Zn8WP8Se7S16 (Cm, monoclinic), spin polarization neglected | r²SCAN+D4 | mass density 3.92 g/cm^3
TaO2 (I41/a) | r2SCAN | volume per atom 11.7 A^3/atom
Zr2Co (Fd-3m, cubic) | r2SCAN (remark: the magnetic order is undecided) | maximum on-site magnetic moment 0.37 μ_B | net magnetization 0.00 T | spin polarization ratio at the Fermi energy (absolute value) 0.00 % | energy advantage of parallel spin alignment over the best alternative arrangement -0.6 meV per magnetic atom
Ge2Se3 (R-3m, rhombohedral) | r²SCAN+rVV10 | E_form -0.20 eV atom⁻¹
(010) Ca5In2Sb6 surface (Pbam, orthorhombic) | r²SCAN+rVV10 (remark: may be polar) | surface energy per unit area 0.79 J m⁻²
SrHgGe (P63mc), (10-13) surface | r2SCAN | surface energy per unit area 0.79 J m⁻²
Zr2S3 (C2/m) | HSE06 | computed bandgap 0.00 eV
Ba2Mg2P3 (C2/m, monoclinic) | r²SCAN+rVV10, for its lowest face | surface energy γ 0.66 J m⁻² | ionization potential of the surface 3.11 eV
Zr8Ge7TcO32 (C2, monoclinic) | r2SCAN | maximum on-site magnetic moment 1.56 μ_B | net magnetization 0.00 T | energy advantage of parallel spin alignment over the best alternative arrangement -5 meV per magnetic atom
Mn2TiO4 (P4322) | r²SCANh | maximum on-site magnetic moment 4.17 μ_B | net magnetization 0.00 T | energy advantage of parallel spin alignment over the best alternative arrangement -53 meV per magnetic atom [measured: ordered moment 4.9 μB (α, for Mn, Mn I site, neutron diffraction); Mn2TiO4 (spinel, Fd-3m): saturation moment per atom 0.0643 μB]
Al16CrSn7O32 (Cm, monoclinic) | r2SCAN | volume per atom 13.8 A^3/atom
La2O2(CO3) (Ama2, orthorhombic) | r²SCAN (on a learned potential's structures, which DFT didn't relax again where its forces were small, with any size correction from that potential's own relaxations) (remark: here with no correction for the supercell's size) | migration energy E_m of Cu_i along the easiest route 1.646 eV